Simulation summary

formula & symmetry & system & method & remark & A$_{iso}$(²⁹Si) [MHz] & A$_{dip}$(²⁹Si) (A∥ = A$_{iso}$ + 2A_dip) [MHz] \\
\hline
diamond cubic Si & Fd-3m & In on Si's site next to interstitial Si, charge 0, spin 1/2, about Cs symmetry, nucleus: Si with 4 Si at 2.36 to 2.37 Å, 4.35 Å from the atom with the most spin, mean of 2 alike & r²SCAN on HSE06 geometries & probably depends on the cell's size; the isotropic part lacks core polarization & -58.4 & -0.94 \\